r²SCAN+rVV10 predicts that C₁₂H₁₂Eu₂O₁₆ (space group #2) has a spontaneous magnetization of 0.33 T.

r²SCAN+U+rVV10 predicts that AgCl₆Mo (space group #148) has a spontaneous magnetization of 0.064 T and a spin polarisation at the Fermi level of 100 %.

DFT (r2SCAN) predicts that Ba3TiIr2O9 (space group P63/mmc) has a spontaneous magnetization of 0.12 T and a spin polarisation at the Fermi level of -95 %.

DFT (r2SCAN) predicts that FeGe₂Ni₉ (space group #123) has a spontaneous magnetization of 0.56 T and a spin polarisation at the Fermi level of -57 %.

DFT (r2SCAN) gives La7VO7Se5 (space group Cmcm) a spontaneous magnetization of 0.056 T.

DFT (r2SCAN) predicts that K₂O₆OsRb₃ (space group #12) has a spontaneous magnetization of 0.055 T.

DFT (r2SCAN) gives Mn3NiPt12 (space group P4/mmm) a spontaneous magnetization of 0.76 T and a spin polarisation at the Fermi level of 6 %.

r²SCAN+U predicts that CsF₆FeNi (space group #74) has a spontaneous magnetization of 0.25 T.

DFT (r2SCAN) gives Cu₃O₆Rh (space group #146) a spontaneous magnetization of 0.24 T.

r²SCAN+rVV10 gives Na₄PaSc₃Te₈ (space group #166) a spontaneous magnetization of 0.007 T and a spin polarisation at the Fermi level of -15 %.

DFT (r2SCAN) gives Fe₃Ni (space group #139) a spontaneous magnetization of 2.30 T and a spin polarisation at the Fermi level of -49 %.

DFT (r2SCAN) gives MnPdPtSc (space group #216) a spontaneous magnetization of 0.82 T and a spin polarisation at the Fermi level of -7 %.

r²SCAN+U gives NpO₆U₂ (space group #164) a spontaneous magnetization of 0.67 T.

r²SCAN+rVV10 predicts that AcAlI (space group #164) has a spontaneous magnetization of 0.027 T and a spin polarisation at the Fermi level of -40 %.

DFT (r2SCAN) gives CrMn₃Se₆ (space group #148) a spontaneous magnetization of 0.83 T and a spin polarisation at the Fermi level of 100 %.

DFT (r2SCAN) predicts that Y2Co17C (space group C2/m) has a spontaneous magnetization of 1.36 T and a spin polarisation at the Fermi level of -57 %.

DFT (r2SCAN) predicts that Li₂Se₆Ti₂U (space group #12) has a spontaneous magnetization of 0.19 T and a spin polarisation at the Fermi level of 100 %.

r²SCAN+rVV10 gives C₁₆H₂₂CuN₄O₁₀ (space group #2) a spontaneous magnetization of 0.026 T.

r²SCAN+rVV10 gives Br₆KNa₂Pu (space group #146) a spontaneous magnetization of 0.18 T.

DFT (r2SCAN) gives F₈K₂NpTl (space group #119) a spontaneous magnetization of 0.11 T.

DFT (r2SCAN) gives BrCu₆O₈Y (space group #225) a spontaneous magnetization of 0.12 T and a spin polarisation at the Fermi level of 94 %.

DFT (r2SCAN) gives Rb5Au2I (space group I4/mcm) a spontaneous magnetization of 0.031 T and a spin polarisation at the Fermi level of 15 %.

r²SCAN+U gives SrIn2NpF8 (space group Pmmm) a spontaneous magnetization of 0.16 T.

DFT (r2SCAN) predicts that Fe₃Mn (space group #139) has a spontaneous magnetization of 1.82 T and a spin polarisation at the Fermi level of -36 %.

r²SCAN+rVV10 gives Cl₈Li₂PaSr (space group #65) a spontaneous magnetization of 0.036 T.

DFT (r2SCAN) gives Cd₃InLa₄ (space group #166) a spontaneous magnetization of 0.091 T and a spin polarisation at the Fermi level of 20 %.

DFT (r2SCAN) gives O₇P₂Ta (space group #205) a spontaneous magnetization of 0.080 T.

DFT (r2SCAN) gives LaO₈Rh₄ (space group #12) a spontaneous magnetization of 0.064 T and a spin polarisation at the Fermi level of -99 %.

DFT (r2SCAN) predicts that CaCo₅Zn₇ (space group #44) has a spontaneous magnetization of 0.45 T and a spin polarisation at the Fermi level of 38 %.

r²SCAN+U gives CuCrTeO6 (space group P42nm) a spontaneous magnetization of 0.13 T and a spin polarisation at the Fermi level of 100 %.

DFT (r2SCAN) predicts that AuY₃Zn₃ (space group #44) has a spontaneous magnetization of 0.059 T and a spin polarisation at the Fermi level of 17 %.

DFT (r2SCAN) predicts that AlTi₂Zn₂ (space group #65) has a spontaneous magnetization of 0.26 T and a spin polarisation at the Fermi level of -2 %.